Relaxed structures from a DFT study of these cases:
- an O vacancy with added 2 H near the interface of amorphous HfO2 on amorphous InGa3Zn2O8
- an O vacancy near the interface of amorphous HfO2 on amorphous InGa3Zn2O8

They can include metastable forms and reference structures, such as a clean host or a free molecule. Learned potentials proposed many of the starting structures, and made any amorphous part.

A periodic cell (Ga30H2Hf40In10O159Zn20), relaxed in r2SCAN:
261
Lattice="11 0 0 0 11 0 0 0 25.96" pbc="T T T"
O 6.3 8.391 0.014
Ga 0.869 4.84 0.205
O 0.632 1.322 0.364
Ga 1.822 9.344 0.556
O 4.517 5.739 0.736
O 4.277 10.981 0.656
O 0.56 8.027 0.809
O 10.28 5.824 0.949
O 3.459 8.453 0.915
Zn 4.774 1.878 1
In 9.73 2.439 1.09
O 7.706 9.956 1.333
Zn 7.289 0.851 1.719
O 1.839 5.502 1.688
O 7.184 5.863 1.72
Zn 7.093 7.969 1.794
In 9.796 9.817 1.83
O 1.041 10.36 1.929
Ga 1.402 1.291 2.122
O 6.24 2.61 2.134
Zn 5.73 4.562 2.108
Ga 4.508 9.768 2.091
O 3.159 2.017 2.174
Ga 0.513 6.769 2.276
O 9.053 7.776 2.331
O 0.586 3.03 2.372
O 9.347 0.864 2.466
Ga 8.899 5.607 2.545
In 3.47 6.758 2.479
O 8.901 3.722 2.556
Zn 2.634 3.829 2.695
O 5.239 8.071 2.853
O 5.768 0.055 2.969
O 1.708 7.862 3.155
O 4.245 4.879 3.368
O 3.347 10.156 3.472
Zn 7.575 2.847 3.635
O 10.597 5.789 3.563
Zn 4.035 0.997 3.716
Ga 1.504 9.671 3.733
Ga 0.167 4.059 3.891
O 10.318 9.649 3.973
O 1.193 0.763 4.057
O 8.179 6.058 4.297
In 10.107 0.801 4.504
In 9.077 7.957 4.49
Ga 6.759 10.666 4.452
O 1.903 4.239 4.56
Ga 5.478 7.883 4.699
O 7.119 8.9 4.671
O 8.038 0.988 4.917
O 3.455 6.863 4.854
O 10.244 2.96 5.039
O 6.593 3.573 5.066
Ga 3.469 5.022 5.158
O 3.677 1.977 5.268
Ga 7.219 5.187 5.563
O 1.628 9.326 5.587
O 5.9 6.441 5.713
O 5.875 0.281 5.937
In 1.897 1.275 6.044
Ga 2.746 8.004 6.089
Zn 5.085 2.885 6.152
O 4.562 8.687 6.275
O 10.842 0.348 6.541
O 9.736 7.932 6.451
Zn 0.038 9.332 6.698
Ga 7.509 1.115 6.762
Ga 10.429 3.403 6.817
O 4.094 4.514 6.823
Ga 4.739 10.372 7.037
O 10.545 5.177 7.203
O 7.946 5.162 7.276
O 3.055 0.037 7.401
O 1.041 2.669 7.359
Zn 5.642 7.254 7.402
O 6.343 2.327 7.551
O 9.092 2.299 7.578
Ga 9.132 6.602 7.582
O 2.017 7.428 7.671
O 8.372 10.758 7.772
Ga 9.985 0.632 8.235
Zn 0.912 5.875 8.247
O 7.413 7.618 8.212
O 5.835 10.3 8.48
In 7.695 3.597 8.746
O 0.407 9.908 8.658
Ga 4.21 4.673 8.75
Ga 7.479 9.4 8.801
O 4.535 6.652 8.86
Ga 2.242 10.42 8.949
Zn 5.476 1.417 9.025
Zn 1.743 2.7 9.089
O 3.752 2.903 9.145
O 10.223 6.947 9.149
Ga 2.814 7.385 9.412
O 5.988 4.61 9.585
O 2.328 5.495 9.585
O 3.441 9.145 9.554
O 1.94 0.853 10.005
Ga 10.729 8.754 9.989
O 9.931 1.048 10.086
O 7.131 1.967 10.057
In 6.351 6.631 10.143
O 8.949 9.345 10.107
O 9.055 4.162 10.257
O 4.665 0.559 10.466
O 6.438 8.828 10.463
Ga 9.577 5.89 10.588
O 1.312 7.895 10.589
Ga 4.847 9.79 10.659
O 1.068 3.22 10.798
Ga 8.316 0.92 10.999
O 8.167 6.858 11.149
In 3.51 2.072 11.199
Zn 0.551 0.58 11.255
Ga 1.818 4.866 11.422
Zn 6.534 2.962 11.693
O 3.539 4.135 11.686
O 10.955 5.44 11.695
Ga 7.958 8.79 11.663
O 5.083 6.753 11.82
In 10.15 3.2 11.923
O 0.092 9.694 11.852
O 7.757 10.672 12.215
H 5.262 2.205 12.325
Ga 4.87 5.087 12.441
O 4.554 9.478 12.431
O 8.177 2.151 12.494
H 6.397 4.479 12.495
Ga 1.113 8.116 12.481
O 2.072 6.409 12.795
O 2.758 1.047 12.86
O 10.937 1.413 12.932
Zn 5.678 8.092 13.175
O 1.26 3.854 13.345
O 7.582 8.239 13.362
Zn 10.269 10.446 13.43
O 10.59 7.513 13.454
Zn 3.367 10.317 13.579
O 9.592 4.25 13.711
Hf 0.152 5.568 13.832
O 2.137 8.673 14.036
Hf 7.376 0.853 14.074
Hf 1.634 2.114 14.079
O 4.318 5.249 14.223
Zn 8.968 7.617 14.536
Hf 3.132 6.923 14.622
O 8.809 10.689 14.738
O 5.699 1.97 14.923
O 4.912 7.88 14.945
O 0.282 10.53 15.092
O 6.117 10.499 15.22
O 8.514 2.131 15.299
O 1.6 5.739 15.303
Hf 5.082 3.804 15.39
O 3.047 10.826 15.433
O 3.096 2.907 15.482
O 6.915 4.794 15.507
Hf 8.79 4.153 15.626
O 9.962 5.906 15.586
O 0.633 1.934 15.819
Hf 9.938 0.82 16.083
Hf 1.526 9.42 16.134
O 7.984 7.834 16.173
Hf 4.715 0.568 16.291
Hf 6.171 8.73 16.361
O 2.695 7.68 16.555
O 10.935 8.062 16.762
O 10.941 4.025 16.975
Hf 0.568 6.12 17.014
Hf 1.832 2.968 17.19
O 5.133 4.068 17.305
O 4.76 9.796 17.5
O 9.973 10.378 17.537
O 8.372 4.319 17.624
O 5.458 7.21 17.605
O 6.035 1.202 17.71
Hf 9.086 8.481 17.804
O 3.493 1.769 17.859
O 9.525 1.834 17.867
Hf 6.761 5.589 17.912
O 2.108 10.06 17.895
O 2.119 4.845 17.975
O 7.356 9.606 17.986
Hf 3.622 8.09 18.396
O 1.036 1.734 18.629
O 8.154 6.827 18.733
Hf 10.013 3.648 18.818
Hf 5.245 2.765 18.91
O 10.702 5.761 18.866
O 1.657 7.544 19.032
Hf 10.152 0.462 19.243
Hf 2.679 0.455 19.334
Hf 6.546 10.996 19.332
O 6.116 4.702 19.547
O 3.822 6.411 19.638
O 10.091 8.39 19.586
O 6.955 2.08 19.872
Hf 1.771 5.637 19.892
O 4.657 0.925 20.006
O 3.43 9.428 20.023
O 8.817 4.505 20.201
O 0.807 10.729 20.192
O 8.449 10.805 20.152
O 0.713 3.914 20.266
Hf 9.434 6.457 20.448
O 9.862 2.099 20.461
O 4.141 3.426 20.471
Hf 0.892 8.735 20.55
O 6.202 9.779 20.985
O 2.359 1.589 21.137
Hf 4.71 5.322 21.207
Hf 7.617 3.297 21.328
O 0.381 6.749 21.282
O 8.073 7.674 21.352
Hf 0.564 2.34 21.51
O 2.642 5.577 21.732
Hf 4.397 9.046 21.854
Hf 8.158 9.615 21.852
O 6.604 4.899 22.048
O 5.3 7.182 22.005
O 10.3 9.449 21.969
Hf 4.185 2.009 22.053
O 2.305 8.418 22.095
O 9.105 5.643 22.436
O 6.203 2.149 22.524
O 4.218 10.955 22.524
O 4.215 3.981 22.93
O 8.682 2.814 22.976
Hf 7.241 6.664 22.96
O 0.46 3.494 23.121
Hf 1.643 6.75 23.077
O 0.435 0.942 23.221
O 7.238 8.696 23.521
O 8.707 10.755 23.516
Hf 10.707 10.156 23.777
Hf 9.636 4.391 23.909
O 3.164 1.703 24.026
O 0.352 8.192 23.969
O 4.284 8.912 24.013
Hf 7.092 2.192 24.42
O 3.115 6.362 24.401
O 0.323 5.781 24.512
O 5.807 5.969 24.484
Hf 3.921 10.843 24.561
O 6.068 0.295 24.682
Hf 1.259 2.186 24.657
O 8.518 6.504 24.712
Hf 4.141 4.486 24.821
O 1.909 10.27 24.942
O 8.032 3.9 25.118
Hf 7.513 9.969 25.168
O 5.414 2.992 25.411
Hf 10.209 7.348 25.4
Hf 4.646 7.458 25.371
O 10.678 3.489 25.529
O 2.33 3.819 25.482
O 9.626 9.402 25.525
Zn 7.206 5.474 25.826
O 8.206 1.245 25.881

A periodic cell (Ga30H2Hf40In10O159Zn20, charge +2), relaxed in r2SCAN:
261
Lattice="11 0 0 0 11 0 0 0 25.96" pbc="T T T"
O 6.307 8.394 0.014
Ga 0.87 4.84 0.215
O 0.618 1.312 0.348
Ga 1.822 9.343 0.548
O 4.513 5.736 0.733
O 4.278 10.982 0.655
O 0.597 7.995 0.788
O 3.463 8.457 0.913
Zn 4.764 1.882 0.991
O 10.274 5.821 0.951
In 9.715 2.44 1.075
O 7.696 9.956 1.348
Zn 7.275 0.853 1.733
O 1.836 5.498 1.701
O 7.186 5.875 1.713
Zn 7.096 7.971 1.796
In 9.786 9.828 1.837
O 1.026 10.352 1.921
Ga 1.393 1.291 2.102
O 6.217 2.617 2.142
Zn 5.724 4.574 2.091
Ga 4.505 9.769 2.091
O 3.15 2.018 2.167
Ga 0.508 6.773 2.278
O 9.074 7.785 2.322
O 0.584 3.03 2.355
O 9.336 0.869 2.465
O 8.891 3.719 2.546
Ga 8.903 5.601 2.525
In 3.463 6.768 2.465
Zn 2.642 3.831 2.693
O 5.235 8.075 2.852
O 5.765 0.055 2.984
O 1.699 7.86 3.171
O 4.247 4.896 3.371
O 3.34 10.162 3.469
Zn 7.557 2.861 3.622
O 10.592 5.789 3.565
Zn 4.046 1.007 3.691
Ga 1.501 9.672 3.723
Ga 0.175 4.061 3.865
O 1.174 0.76 4.044
O 10.312 9.651 3.996
O 8.174 6.061 4.277
In 10.089 0.806 4.49
In 9.076 7.949 4.481
Ga 6.752 10.646 4.46
O 1.904 4.246 4.564
Ga 5.465 7.879 4.696
O 7.115 8.883 4.681
O 8.025 0.974 4.925
O 3.472 6.896 4.861
O 10.236 2.966 5.011
O 6.618 3.553 5.103
Ga 3.468 5.046 5.146
O 3.696 1.955 5.266
Ga 7.216 5.194 5.534
O 1.638 9.361 5.595
O 5.895 6.437 5.712
O 5.888 0.232 5.98
In 1.911 1.233 5.996
Ga 2.761 8.04 6.087
Zn 5.073 2.894 6.152
O 4.577 8.698 6.325
O 10.821 0.334 6.548
O 9.745 7.909 6.455
Ga 7.467 1.11 6.748
Zn 0.015 9.334 6.654
Ga 10.444 3.402 6.772
O 4.093 4.532 6.818
Ga 4.742 10.383 7.1
O 1.05 2.648 7.293
O 10.54 5.146 7.274
O 7.945 5.197 7.258
O 3.047 0.043 7.408
Zn 5.653 7.258 7.39
O 6.322 2.317 7.565
O 9.103 2.317 7.564
Ga 9.138 6.605 7.596
O 2.043 7.452 7.682
O 8.32 10.775 7.798
Ga 9.946 0.639 8.199
Zn 0.951 5.899 8.207
O 7.406 7.647 8.233
In 7.703 3.605 8.64
O 5.774 10.383 8.618
Ga 4.244 4.684 8.725
O 0.393 9.842 8.665
Ga 7.455 9.425 8.844
O 4.564 6.669 8.877
Ga 2.204 10.351 8.891
Zn 1.755 2.701 8.981
Zn 5.496 1.505 9.146
O 3.77 2.893 9.089
O 10.21 6.89 9.198
Ga 2.863 7.408 9.406
O 2.384 5.481 9.546
O 6.035 4.626 9.556
O 3.46 9.187 9.577
O 1.958 0.77 10.005
Ga 10.711 8.661 9.97
O 9.942 1.036 10.053
O 7.19 2.041 10.078
In 6.393 6.652 10.116
O 8.948 9.348 10.118
O 8.886 4.145 10.427
O 6.437 8.83 10.496
O 1.345 7.832 10.579
Ga 4.882 9.902 10.642
Ga 9.594 5.844 10.675
O 4.824 0.726 10.755
O 1.258 3.159 10.787
Ga 8.315 0.906 10.976
Zn 0.475 0.345 11.108
In 3.321 2.092 11.076
O 8.196 6.851 11.187
Ga 1.919 4.903 11.341
Zn 7.322 3.472 11.505
O 3.597 4.084 11.676
O 0.033 5.282 11.658
Ga 7.978 8.786 11.679
O 0.038 9.558 11.844
O 5.248 6.625 11.873
In 10.411 3.052 12.027
O 7.68 10.681 12.192
O 4.526 9.378 12.375
O 8.402 2.083 12.481
Ga 4.909 4.998 12.482
Ga 1.122 8.018 12.466
H 6.201 3.963 12.596
O 2.111 6.309 12.784
O 0.246 1.197 12.859
O 3.329 1.295 13.058
Zn 5.73 8.038 13.151
O 10.609 7.375 13.401
O 7.629 8.262 13.396
H 4.198 1.499 13.476
O 1.221 3.619 13.463
Zn 10.335 10.344 13.461
O 9.612 4.194 13.66
Zn 3.523 10.073 13.723
Hf 0.21 5.45 13.838
Hf 7.403 0.777 14.041
O 2.108 8.602 14.035
Hf 1.696 1.89 14.249
O 4.313 5.207 14.243
Zn 8.993 7.511 14.544
Hf 3.136 6.877 14.649
O 5.588 1.888 14.682
O 8.855 10.647 14.717
O 4.891 7.907 14.909
O 6.921 4.608 15.123
O 0.333 10.589 15.098
O 6.132 10.492 15.222
O 8.484 2.076 15.291
O 1.619 5.683 15.317
O 2.984 10.92 15.333
Hf 5.11 3.741 15.356
O 3.103 2.857 15.546
Hf 8.746 4.112 15.544
O 9.974 5.856 15.537
O 0.608 1.942 15.905
Hf 9.916 0.811 16.113
O 7.99 7.789 16.193
Hf 1.467 9.379 16.185
Hf 4.7 0.521 16.327
Hf 6.186 8.705 16.349
O 2.679 7.673 16.552
O 10.909 8.057 16.737
O 10.952 4.034 17.012
Hf 0.551 6.097 17.017
Hf 1.829 2.992 17.253
O 5.284 4.059 17.264
O 4.708 9.772 17.407
O 8.309 4.393 17.519
O 5.45 7.206 17.594
O 9.983 10.382 17.553
O 6.023 1.207 17.68
Hf 9.065 8.498 17.831
O 3.494 1.777 17.89
O 9.497 1.851 17.871
O 2.099 10.102 17.867
O 2.128 4.881 17.986
Hf 6.756 5.638 18.046
O 7.328 9.621 17.971
Hf 3.606 8.073 18.419
O 1.028 1.743 18.664
Hf 9.969 3.677 18.809
O 8.126 6.889 18.797
Hf 5.245 2.782 18.915
O 10.667 5.794 18.851
O 1.645 7.57 19.039
Hf 10.164 0.495 19.262
Hf 6.568 0.031 19.362
Hf 2.686 0.465 19.364
O 6.063 4.727 19.605
O 10.084 8.404 19.593
O 3.811 6.425 19.656
O 6.962 2.111 19.855
Hf 1.758 5.665 19.91
O 4.68 0.933 20.006
O 3.468 9.446 19.993
O 8.735 4.54 20.132
O 0.671 3.944 20.235
O 0.813 10.732 20.192
O 8.462 10.821 20.159
O 9.843 2.135 20.468
O 4.128 3.426 20.473
Hf 9.434 6.462 20.471
Hf 0.864 8.748 20.583
O 6.22 9.796 20.987
O 2.357 1.607 21.137
Hf 4.693 5.316 21.254
O 0.374 6.756 21.291
Hf 7.628 3.305 21.358
O 8.096 7.683 21.384
Hf 0.563 2.373 21.511
O 2.622 5.571 21.742
Hf 4.403 9.049 21.855
Hf 8.164 9.626 21.877
O 5.307 7.185 22.005
O 10.307 9.467 21.979
Hf 4.187 2.016 22.067
O 6.597 4.892 22.077
O 2.317 8.417 22.078
O 9.097 5.594 22.402
O 6.21 2.153 22.512
O 4.211 10.958 22.515
O 4.211 3.985 22.939
O 8.682 2.815 22.999
Hf 7.243 6.662 22.967
O 0.466 3.515 23.117
Hf 1.645 6.757 23.098
O 0.435 0.958 23.208
O 7.25 8.699 23.536
O 8.716 10.764 23.532
Hf 10.718 10.174 23.795
Hf 9.629 4.406 23.934
O 3.167 1.707 24.025
O 0.347 8.2 23.966
O 4.288 8.915 24.006
Hf 7.091 2.189 24.428
O 3.123 6.367 24.399
O 0.326 5.787 24.519
O 5.814 5.975 24.489
Hf 3.921 10.847 24.559
O 6.063 0.296 24.671
Hf 1.258 2.194 24.652
O 8.545 6.459 24.686
Hf 4.139 4.491 24.839
O 1.904 10.272 24.934
O 8.041 3.881 25.154
Hf 7.513 9.98 25.183
O 5.413 2.994 25.41
Hf 10.212 7.357 25.407
Hf 4.655 7.468 25.37
O 10.685 3.489 25.527
O 2.331 3.821 25.49
O 9.632 9.404 25.541
Zn 7.209 5.468 25.824
O 8.19 1.228 25.889

A periodic cell (Ga30H2Hf40In10O159Zn20, charge +2), relaxed in r2SCAN:
261
Lattice="11 0 0 0 11 0 0 0 25.96" pbc="T T T"
O 6.306 8.393 0.01
Ga 0.863 4.84 0.218
O 0.618 1.316 0.35
Ga 1.819 9.343 0.547
O 4.508 5.736 0.73
O 4.275 10.983 0.653
O 0.598 7.991 0.784
O 3.46 8.458 0.913
Zn 4.762 1.884 0.99
O 10.267 5.819 0.952
In 9.714 2.44 1.077
O 7.691 9.96 1.343
Zn 7.271 0.855 1.728
O 1.833 5.498 1.702
O 7.184 5.875 1.709
Zn 7.093 7.972 1.795
In 9.782 9.832 1.836
O 1.022 10.351 1.918
Ga 1.392 1.291 2.104
O 6.216 2.616 2.138
Zn 5.726 4.574 2.099
Ga 4.502 9.769 2.09
O 3.148 2.019 2.166
Ga 0.505 6.774 2.278
O 9.073 7.79 2.313
O 0.582 3.031 2.357
O 9.332 0.871 2.465
O 8.887 3.716 2.547
Ga 8.901 5.597 2.522
In 3.46 6.766 2.47
Zn 2.642 3.831 2.699
O 5.231 8.073 2.852
O 5.763 0.055 2.981
O 1.696 7.861 3.169
O 4.247 4.896 3.373
O 3.337 10.162 3.466
Zn 7.556 2.852 3.624
O 10.589 5.789 3.564
Zn 4.045 1.006 3.69
Ga 1.499 9.671 3.723
Ga 0.177 4.064 3.87
O 1.175 0.758 4.042
O 10.311 9.652 3.994
O 8.169 6.065 4.267
In 10.089 0.811 4.49
In 9.075 7.95 4.473
Ga 6.751 10.645 4.457
O 1.906 4.246 4.568
Ga 5.463 7.879 4.696
O 7.114 8.881 4.675
O 8.023 0.975 4.924
O 3.465 6.89 4.863
O 10.245 2.967 5.019
O 6.609 3.56 5.089
Ga 3.471 5.042 5.157
O 3.695 1.954 5.264
Ga 7.215 5.195 5.525
O 1.64 9.355 5.595
O 5.889 6.432 5.707
O 5.889 0.223 5.979
In 1.912 1.228 5.999
Zn 5.074 2.892 6.148
Ga 2.756 8.03 6.095
O 4.574 8.69 6.325
O 9.745 7.907 6.446
O 10.821 0.336 6.537
Zn 0.01 9.337 6.644
Ga 7.47 1.097 6.751
Ga 10.465 3.393 6.784
O 4.09 4.522 6.833
Ga 4.743 10.374 7.099
O 7.948 5.2 7.247
O 1.065 2.634 7.313
O 10.548 5.138 7.29
O 3.05 0.039 7.409
Zn 5.654 7.248 7.39
O 6.326 2.317 7.551
O 9.114 2.312 7.563
Ga 9.147 6.603 7.589
O 2.045 7.434 7.688
O 8.332 10.769 7.801
Ga 9.961 0.633 8.203
Zn 0.957 5.878 8.241
O 7.405 7.643 8.233
In 7.712 3.603 8.618
O 5.781 10.381 8.611
O 0.389 9.864 8.651
Ga 4.24 4.671 8.75
Ga 7.457 9.422 8.842
O 4.571 6.652 8.878
Ga 2.208 10.346 8.895
Zn 1.792 2.673 9.002
Zn 5.481 1.51 9.137
O 3.795 2.877 9.13
O 10.208 6.903 9.188
Ga 2.865 7.395 9.412
O 6.054 4.615 9.582
O 2.393 5.472 9.577
O 3.471 9.176 9.561
O 1.983 0.765 10.01
O 7.195 2.035 10.042
Ga 10.721 8.685 9.965
O 9.947 1.046 10.058
In 6.386 6.655 10.12
O 8.955 9.339 10.118
O 8.884 4.147 10.424
O 6.443 8.831 10.496
O 1.342 7.852 10.561
Ga 4.882 9.893 10.642
Ga 9.588 5.86 10.652
O 4.87 0.715 10.767
O 1.232 3.151 10.779
Ga 8.312 0.916 10.963
Zn 0.501 0.419 11.14
In 3.351 2.046 11.148
O 8.187 6.845 11.197
Ga 1.915 4.862 11.392
Zn 7.25 3.476 11.45
O 0.016 5.309 11.645
O 3.615 4.068 11.691
Ga 7.983 8.771 11.675
O 0.081 9.606 11.83
O 5.226 6.651 11.869
In 10.348 3.088 11.959
O 7.715 10.67 12.178
Ga 1.143 8.052 12.449
O 4.492 9.387 12.372
O 8.33 2.099 12.467
Ga 4.908 5.021 12.48
H 6.225 4.033 12.6
O 2.115 6.353 12.769
O 0.166 1.279 12.881
O 3.214 1.231 13.07
Zn 5.699 8.078 13.149
O 1.302 3.758 13.359
O 10.601 7.42 13.373
O 7.606 8.28 13.397
Zn 10.378 10.364 13.449
Zn 3.434 10.273 13.593
O 9.667 4.159 13.675
Hf 0.201 5.503 13.812
H 4.725 1.679 13.891
Hf 7.442 0.728 14.003
O 2.12 8.65 14.017
Hf 1.725 2.036 14.141
O 4.315 5.26 14.254
O 5.492 1.941 14.478
Zn 8.993 7.544 14.528
Hf 3.141 6.95 14.638
O 8.868 10.618 14.697
O 4.93 7.907 14.932
O 6.918 4.524 15.077
O 0.306 10.541 15.116
O 8.461 2.045 15.272
O 1.608 5.749 15.296
O 6.114 10.561 15.261
Hf 5.065 3.812 15.371
O 3.002 10.846 15.39
O 3.103 2.919 15.533
Hf 8.755 4.087 15.531
O 9.949 5.867 15.513
O 0.624 1.94 15.833
Hf 9.938 0.812 16.088
O 8.008 7.803 16.187
Hf 1.504 9.402 16.178
Hf 6.222 8.707 16.348
Hf 4.633 0.43 16.436
O 2.725 7.707 16.555
O 10.921 8.048 16.748
O 10.918 4.023 16.979
Hf 0.519 6.083 16.992
Hf 1.803 2.977 17.222
O 5.271 4.115 17.271
O 8.293 4.407 17.501
O 4.753 9.766 17.512
O 10.005 10.394 17.548
O 5.484 7.226 17.607
O 6.021 1.252 17.659
O 9.499 1.858 17.849
Hf 9.102 8.511 17.826
O 3.48 1.775 17.871
O 2.122 10.12 17.881
O 2.097 4.866 17.964
O 7.36 9.645 17.953
Hf 6.77 5.654 18.083
Hf 3.61 8.059 18.438
O 1.018 1.745 18.651
Hf 9.958 3.683 18.805
O 10.664 5.791 18.845
O 8.144 6.91 18.796
Hf 5.24 2.795 18.908
O 1.653 7.57 19.044
Hf 6.565 0.036 19.343
Hf 10.156 0.505 19.251
Hf 2.667 0.477 19.379
O 6.068 4.719 19.626
O 3.812 6.399 19.637
O 10.098 8.414 19.594
O 6.95 2.114 19.852
Hf 1.75 5.657 19.896
O 4.666 0.935 19.987
O 3.429 9.439 20.019
O 8.72 4.554 20.117
O 0.656 3.944 20.235
O 0.799 10.746 20.198
O 8.456 10.829 20.152
O 9.827 2.148 20.455
O 4.12 3.426 20.471
Hf 9.441 6.474 20.471
Hf 0.884 8.757 20.584
O 6.212 9.802 20.968
O 2.342 1.623 21.145
Hf 4.684 5.313 21.263
O 0.378 6.763 21.283
Hf 7.619 3.313 21.352
O 8.094 7.688 21.379
Hf 0.542 2.376 21.517
O 2.615 5.575 21.731
Hf 4.4 9.057 21.861
Hf 8.161 9.633 21.868
O 5.3 7.189 21.993
O 10.304 9.469 21.977
Hf 4.178 2.024 22.07
O 6.592 4.895 22.087
O 2.313 8.42 22.099
O 9.097 5.598 22.394
O 6.203 2.161 22.508
O 4.208 10.967 22.514
O 4.202 3.989 22.94
O 8.678 2.821 22.991
Hf 7.239 6.668 22.962
O 0.46 3.522 23.117
Hf 1.636 6.754 23.097
O 0.424 0.963 23.21
O 7.238 8.706 23.525
O 8.711 10.765 23.526
Hf 10.712 10.172 23.793
Hf 9.622 4.412 23.933
O 3.16 1.71 24.026
O 0.336 8.197 23.964
O 4.289 8.921 24.007
Hf 7.087 2.193 24.424
O 3.119 6.37 24.395
O 0.32 5.788 24.522
O 5.808 5.982 24.485
Hf 3.916 10.851 24.56
O 6.059 0.301 24.669
Hf 1.252 2.197 24.653
O 8.54 6.461 24.68
Hf 4.134 4.495 24.845
O 1.9 10.271 24.932
O 8.033 3.885 25.148
Hf 7.508 9.983 25.178
O 5.408 2.996 25.406
Hf 10.205 7.359 25.409
Hf 4.65 7.471 25.371
O 10.677 3.489 25.525
O 2.325 3.824 25.489
O 9.627 9.406 25.538
Zn 7.2 5.473 25.82
O 8.188 1.232 25.883
